- amorphous In-Ga-Zn oxide (In:Ga:Zn = 10:1:1), O atom (bonded to 2 In and 1 Ga at 1.81 to 2.16 Å), defect-free, quenched sample 4: r2SCAN meta-GGA (remark: such values missed their lab check; a learned potential made the glass) C_Q(¹⁷O) 4.12 MHz, asymmetry parameter η of the electric field gradient tensor 0.49
- a-InZnO (In:Zn = 1:2), O atom (bonded to 3 In and 1 Zn; 2.65 Å from the defect) at an O vacancy holding one H (charge +1; as H on metal; the missing O was bonded to 1 In and 2 Zn; nearest metals Zn at 1.9 Å, In at 2.0 Å, Zn at 2.0 Å, In at 3.2 Å and Zn at 3.3 Å): HSE06 on r2SCAN geometries (remark: such values missed their lab check; a learned potential made the glass) C_Q(¹⁷O) 2.89 MHz